Calculations on the band of the O-H stretch of weakly hydrogen-bonded OH bonded to Hf and Si (one mode per cell) at the reacting site after the step O-HfCl3* + iPrOH → O-HfCl2(OiPr)* + HCl (earlier: HfCl4 binds at O-H and loses Cl as HCl) on alpha-cristobalite SiO2 (101) surface carrying 4.9 × 10¹⁴ single silanols/cm² (1.6 nm² cell) with DFT-PBEsol (remark: another conformer than in r2SCAN+rVV10; the product may have lower forms) yield a mean internuclear distance r of the bonds taking part in the stretch of 0.996 Å.